DFT results

BNH5F (space group #36) by r²SCAN+D3(BJ) -> median energy of optical transitions 13.52 eV
intermetallic Fe7Al (space group #139), under biaxial strain of +2.4% in the (001) plane by LDA -> V/N 10.8 Å³/atom
strontium manganese phosphide (SrMnP2) (space group #139), at a pressure of 1.5 GPa by r2SCAN -> density of states N(E) averaged over approximately E_F ± 0.2 eV 0.277 states/eV per atom, maximum local spin moment 2.948 μ_B
Nb3VAs4Te4 (space group #5), at a pressure of 8 GPa by PBEsol -> computed band gap 0.00 eV
Si2H4O2SSe (space group #7), at a pressure of 3 GPa by rVV10 -> computed direct band gap 3.017 eV
Mo4Te7Se (space group Cm), -2.4% biaxial strain in the (100) plane by r²SCAN+rVV10 (remark: doubtful) -> m_e* 0.46 m0
intermetallic NbAg3 (space group #129) by revTPSS -> density of states N(E) averaged over approximately E_F ± 0.2 eV 0.509 states/eV per atom
C16H11ClO (space group P1) by r²SCAN+D3(BJ) -> direction-averaged hole mass m_h (harmonic mean) 2.605 m0
Be2HgZn2Se5 (space group R3m), +1.5% uniaxial strain along [11-20] by HSE06 -> computed band gap 1.54 eV
NiO (space group I4/m) by BEEF-vdW -> computed band gap 0.00 eV; vs lab value: NiO (Fm-3m): band gap 4.2 eV (probably from optical gap)
intermetallic Ni5AgCu4Al2 (space group #8) by r2SCAN -> V/N 11.7 Å³/atom
HfZr3Se12 (space group Cm), -3% uniaxial strain along [010] by r2SCAN -> m_e* 0.41 m0
intermetallic WMo (space group #35), under biaxial strain of +3% in the (001) plane, other dimensions fixed by r2SCAN -> density of states N(E) averaged over approximately E_F ± 0.2 eV 0.508 states/eV per atom, E(ε) − E(0) 54.57 meV/atom, mean in-plane normal stress in the tension-positive convention 17.48 GPa
tungsten molybdenum chromium carbide (WMo2CrC4) (space group #8) by SevenNet-l3i5 (machine-learned potential) -> V/N 10.1 Å³/atom
MoCo2NiSi5 (space group Cm) by MACE-MPA-0 (machine-learned potential) (remark: without LO-TO splitting) -> ω_max(Γ) 347 1/cm
plutonium chloride (PuCl3) (space group #194) by HISS -> maximum local spin moment 4.775 μ_B